{"formula": "Co2GeS2Se", "sg": "P21", "case": "-2.4% biaxial strain in the (010) plane", "xc": "DFT-PBEsol", "longest distance from Se to its first shell of neighbours [Å]": 2.357, "strain normal to the (010) plane [%]": 0.937}
{"formula": "Mg2GeSiO6", "sg": "Cc", "xc": "PBE+D3(BJ)", "hole mass (harmonic mean over directions) [m_e]": 3.760}
{"formula": "hcp Cd", "sg": "P63/mmc", "xc": "DFT-r2SCAN", "remark": "without LO-TO splitting", "highest zone-center phonon frequency [cm-1]": 95}
{"formula": "FeBr2", "sg": "P42/mnm", "xc": "rev-vdW-DF2", "remark": "not the ground state", "density of states within about 0.2 eV of the Fermi level [states/eV per atom]": 1.225, "spin polarisation near the Fermi level [%]": -99.62, "largest spin moment on one atom [μB]": 3.459, "experiment": "FeBr2 (hexagonal, P-3m1): ordered moment 4.4 μB (for Fe, neutron diffraction)"}
{"formula": "Ti₂SrCaO₆", "sg": "Amm2, No. 38", "case": "(001) plane strained biaxially by -2%", "xc": "rigid-ion Morse (force field)", "remark": "doubtful", "energy relative to the unstrained cell [meV/atom]": 11.01, "mean in-plane stress, positive in tension [GPa]": -7.761}
{"formula": "Co₁₂Ta₂P₇", "sg": "P6̄, No. 174", "xc": "WC", "remark": "doubtful: the average over energy may be far from the value at the Fermi level itself, and can even change the other way", "spin polarisation near the Fermi level [%]": -13.09}
{"formula": "δ-titanium nitride", "case": "(001) plane strained biaxially by +1.5%", "xc": "DFT (LDA)", "density of states within about 0.2 eV of the Fermi level [states/eV per atom]": 0.401, "mean Fermi velocity [10⁵ m/s]": 7.326, "energy relative to the unstrained cell [meV/atom]": 9.654, "mean in-plane stress, positive in tension [GPa]": 10.64}
{"formula": "InB₂AlN₄", "sg": "P3m1, No. 156", "xc": "optB88-vdW", "hole mass (harmonic mean over directions) [m_e]": 0.622}
{"formula": "Sn₂GeSiO₈", "sg": "Cmm2, No. 35", "case": "(001) plane strained biaxially by +1%", "xc": "DFT-PBE", "lattice constant a [Å]": 6.551, "lattice constant b [Å]": 6.567, "lattice constant c [Å]": 6.033, "density [g/cm³]": 5.965, "mean distance to the nearest neighbour [Å]": 1.895, "shortest distance from O to its first shell of neighbours [Å]": 1.809}
{"formula": "Fe₂Mn", "sg": "P3̄m1, No. 164", "case": "(0001) plane strained biaxially by -4.5%", "xc": "DFT-r2SCAN", "volume [Å³/atom]": 9.4}
{"formula": "Ga₃In₅Te₃Se₅", "sg": "Cm, No. 8", "xc": "PBE+D3(BJ)", "formation energy [eV/atom]": -0.39}
{"formula": "ZrSSe", "sg": "P3m1, No. 156", "xc": "HSE06@PBE", "calculated smallest direct gap [eV]": 2.279}